DFT results

Formula & Case & Functional & Remark & Result \\
\hline
bare Ru(0001) surface & reaction [C6H15O3Si]* + HfI4 → I* + [C6H15O3Si]HfI3* at a full inhibitor layer of trimethoxy(propyl)silane (bound by Si(nPr)(OMe)3 → SiC6H15O3* + ½ H2; 1.9 per nm²), 1.57 nm² periodic slab model & rev-vdW-DF2//r2SCAN+rVV10 & not checked against measurements; the top may be a constrained point on the way into the layer & ETS − E(separated reactants) -0.42 eV \\
gas-phase dissociation AuMe(PH3) → AuMe + PH3 & - & CCSD(T)//ωB97X-D3(BJ) & not checked against measurements & BDE(0 K) 1.41 eV \\
the first intermediate in the aqueous cleavage of the Si-N bond of Si(OSi(OH)3)(OH)2-NHSiH3 (a cluster model of nitride with silica on it) by OH⁻ & 3 further explicit waters, etchant at 1 mol/L, associative path; at this point: adduct & B3LYP-D4/C-PCM & - & r(Si–N_leaving) 1.760 angstrom \\
hydroxylated anatase TiO2(001), with 4.7 terminal OH per nm², after adsorbing 6.2 HF per nm² & reaction HF(g) → HF(surface, split or whole), 1.28 nm² cell & HSE06//r2SCAN+rVV10 & not checked against measurements; a rebuilt layer, which a real surface needn't reach & integral reaction energy at this coverage, averaged from zero coverage -1.00 eV; average reaction energy from 4.7 per nm² to this coverage -0.92 eV \\
the gas-phase dissociation Mo(C4H6)(CO)2 → Mo(C4H6)(CO) + CO & ligand: butadiene & B2GP-PLYP-D3(BJ)//ωB97X-D3(BJ) & not checked against measurements & BDE(0 K) 2.05 eV \\
antifluorite Rh₂P & - & PBEsol + Boltzmann transport & the same calculation in r2SCAN missed its lab check & EMFP at 295 K (ρλ product / phonon-limited resistivity) 25.0 nm; current-weighted electron mean free path at 295 K 25.5 nm \\
the reaction CH2NH2* → CH2* + NH2* on Ni-terminated δ-Ni2Si(100) (axes b < a < c) & - & r2SCAN+rVV10//rev-vdW-DF2 & not checked against measurements & reaction energy for separately adsorbed reactants and products -0.34 eV \\
elementary step SiH₂I₂* + * → SiH₂I* + I* on NbSi₂(10-12) with Si termination & - & rev-vdW-DF2 & it probably has a faster way to split & I-Si separation at the saddle point for the dissociating bond 3.02 angstrom; rigid-slab imaginary frequency at the first-order saddle point, given as a positive number 33 cm^-1; q_ads(TS), net Bader charge -0.62 e; ZPE correction to the forward barrier -0.02 eV \\